{"compound": "(101)-oriented tetragonal zirconia surface", "system": "film thickness 14.7 Å", "method": "DFT (r2SCAN)", "average distance from each atom to its closest neighbor [Å]": 2.067, "vertical distance between the film's topmost and bottommost nuclei [Å]": 13.48, "shortest interatomic distance [Å]": 2.037}
{"compound": "(010)-oriented monoclinic TiMoSi₂ surface", "space_group": "P2₁/m, #11", "system": "film thickness 4.0 Å", "method": "DFT-LDA", "average distance from each atom to its closest neighbor [Å]": 2.503, "vertical distance between the film's topmost and bottommost nuclei [Å]": 2.904, "shortest interatomic distance [Å]": 2.482}
{"compound": "CdCl2-type nickel chloride", "system": "2D sheet, 3L", "method": "rev-vdW-DF2", "average distance from each atom to its closest neighbor [Å]": 2.384, "thickness t measured between outermost atomic centres [Å]": 14.05, "average interlayer spacing [Å]": 5.712}
{"compound": "(100)-oriented orthorhombic ordered W₀.₅Mo₀.₅N surface", "space_group": "Imm2, #44", "system": "film thickness 8.5 Å", "method": "DFT (PBEsol)", "average distance from each atom to its closest neighbor [Å]": 2.109, "vertical distance between the film's topmost and bottommost nuclei [Å]": 6.990, "shortest interatomic distance [Å]": 2.061}